First-principles data

formula; symmetry; method; shear modulus [GPa]; Young's modulus [GPa]
PdGe64; R-3m; r2SCAN; 53; 127
CaHf2ZrN4; P63/mmc; r2SCAN; 163; 392
CaIn2S4; Cccm; r2SCAN; 20; 51
tetragonal FeRhIrGe; #119; r2SCAN; 76; 206
CrB6O12; R-3; r²SCAN+rVV10; 33; 84
trigonal GaAlN2; #156; r²SCAN+rVV10; 122; 306
rhombohedral Ti3Hg2C2; #166; r2SCAN; 71; 182
rhombohedral LuTi30C31; #148; PBEsol; 181; 442
rhombohedral Rh2Ir2Cu; #166; r2SCAN; 151; 386
rock-salt ThN; Fm-3m; r2SCAN; 91; 236
rhombohedral Sc8CN3; #166; r2SCAN; 61; 153
orthorhombic WZnB; #63; r2SCAN; 95; 246
orthorhombic Fe14CoGa; #65; r2SCAN; 79; 206
monoclinic KTlYInSe4; #10; r2SCAN; 22; 57
monoclinic Cu2In2Se3S; #5; r2SCAN; 24; 65
tetragonal LiZnGeVN4; #82; r²SCAN+rVV10; 75; 193